Computed values

Compound; Space group; Case; Method; Remark; Result
Mg2WB6; No. 191; -; WC; -; near-Fermi-level density of states (DOS, window half-width ≈ 0.2 eV) 0.247 states/eV per atom
antiperovskite ZnCNi3; -; +2% isotropic strain within the (001) plane; LDA (VWN); -; near-Fermi-level density of states (DOS, window half-width ≈ 0.2 eV) 0.832 states/eV per atom
Au2PbP2; Cmcm; -0.75% biaxial strain in the (010) plane; DFT-PBE; -; "near-Fermi-level density of states (DOS, window half-width ≈ 0.2 eV) 0.331 states/eV per atom; strain energy E_s 1.271 meV per atom; half-trace of the in-plane stress tensor (compression negative) -1.310 GPa"
Ca2SnPBr3; No. 123; +0.75% [100] uniaxial strain; DFT (LDA); -; near-Fermi-level density of states (DOS, window half-width ≈ 0.2 eV) 0.125 states/eV per atom
211 MAX phase Nb2AlC; -; at 3 GPa; DFT (LDA); -; near-Fermi-level density of states (DOS, window half-width ≈ 0.2 eV) 0.399 states/eV per atom
TiMoS3Se; No. 156; -; LDA (VWN); doubtful; near-Fermi-level density of states (DOS, window half-width ≈ 0.2 eV) 0.215 states/eV per atom
PdAg3; P-6m2; -; r2SCAN+rVV10; -; "near-Fermi-level density of states (DOS, window half-width ≈ 0.2 eV) 0.333 states/eV per atom; average Fermi velocity 9.275 10⁵ m/s; VRH shear modulus G 40.78 GPa; Young's modulus (Voigt–Reuss–Hill average) 110.7 GPa; elastic stiffness constant C11 197.8 GPa; elastic stiffness constant C12 112.4 GPa"
Cs; No. 229; -; r2SCAN+SOC; -; "near-Fermi-level density of states (DOS, window half-width ≈ 0.2 eV) 1.183 states/eV per atom; average Fermi velocity 6.147 10⁵ m/s"
Ni4MnGe3; No. 139; fixed Ni4MnCu3 cell; DFT-PBEsol; -; "near-Fermi-level density of states (DOS, window half-width ≈ 0.2 eV) 0.844 states/eV per atom; spin polarization near E_F -26.87 %; maximum local spin moment 2.623 Bohr magnetons"
Ti3CoPd2Ge3; Amm2; +1% uniaxial strain along [100]; AM05; -; near-Fermi-level density of states (DOS, window half-width ≈ 0.2 eV) 0.773 states/eV per atom
TaWMo2P4; No. 38; -; revTPSS; -; near-Fermi-level density of states (DOS, window half-width ≈ 0.2 eV) 0.464 states/eV per atom
PdTiMoSe6; -; 2D form; DFT-PBE; -; near-Fermi-level density of states (DOS, window half-width ≈ 0.2 eV) 0.207 states/eV per atom
NiCdSb3; No. 107; -; rVV10; doubtful; near-Fermi-level density of states (DOS, window half-width ≈ 0.2 eV) 0.601 states/eV per atom
ZrHfC2; Pmmn; on the lattice of ZrTiC2; DFT-PBEsol; -; near-Fermi-level density of states (DOS, window half-width ≈ 0.2 eV) 0.137 states/eV per atom
O3-LiNiO2; -; -; revPBE; -; "near-Fermi-level density of states (DOS, window half-width ≈ 0.2 eV) 0.597 states/eV per atom; average Fermi velocity 1.615 10⁵ m/s; spin polarization near E_F 100 %; maximum local spin moment 0.793 Bohr magnetons"
SnSi2CGe2; No. 8; -; DFT-r2SCAN; -; near-Fermi-level density of states (DOS, window half-width ≈ 0.2 eV) 0.120 states/eV per atom